DFT results

Task: estimate the r2SCAN+rVV10 result for CsMg₄BiSb₂ (space group P4/mmm, #123).
Answer: electron DOS effective mass 0.36 m₀, effective conduction band density of states (300 K) 5.4e+18 cm⁻³, energy separation between the two lowest conduction bands 1.11 eV, mh* 0.90 m₀, hole DOS effective mass 2.1 m₀ and effective density of states at the valence band edge at 300 K 7.8e+19 cm⁻³

Task: estimate the r²SCAN result for RhAgZn₂ (space group P4/mmm, #123).
Answer: real part ε1 of the complex permittivity for 633 nm light -4.7 and imaginary permittivity ε″ at 633 nm 17

Q: What does r²SCAN give for Zn₅Ga₂ (space group Ibam, #72)?
A: The ⟨q_Bader⟩(Zn) is -0.01 e and the ⟨q_Bader⟩(Ga) is 0.02 e.

Q: What does r2SCAN+U give for LiFeAs2O7 (space group C2)?
A: The Fe 3d PDOS per atom integrated over occupied states is 5.6, the centre of gravity of the occupied Fe 3d states with respect to the top of the valence band is -5.33 eV, the As 4s PDOS per atom integrated over occupied states is 0.5, the centre of gravity of the occupied As 4s states with respect to the top of the valence band is -8.73 eV, the As 4p PDOS per atom integrated over occupied states is 1.2 and the centre of gravity of the occupied As 4p states with respect to the top of the valence band is -4.79 eV.